Calculated properties

| compound | space group | system | method | remark | result |
|---|---|---|---|---|---|
| monoclinic Ga2O3 | - | O-site C adjacent to Ga-site Li, charge +1, spin 1/2, on the Ga site with 6 O at a mean 2.00 Å and the O site with 4 Ga at a mean 2.01 Å, about Cs symmetry, nucleus: Ga with 3 O at 1.83 to 1.84 Å and 1 C at 2.01 Å, 2.01 Å from the atom with the most spin | r2SCAN on HSE06 geometries | this charge is never the stable one | ⁶⁹Ga quadrupolar coupling constant CQ -22.7 MHz; spin-up minus spin-down electron count in the atom's Voronoi cell 0.033 electrons |
| wurtzite GaN | P63mc | Ca on Ga's site next to Sc on Ga's site, charge +1, spin 1, about Cs symmetry, nucleus: Ga with 4 N at 1.93 to 1.95 Å, 4.66 Å from the atom with the most spin, mean of 2 alike | r2SCAN on HSE06 geometries | the sign means little, as η is near 1 | ⁶⁹Ga quadrupolar coupling constant CQ 3.84 MHz |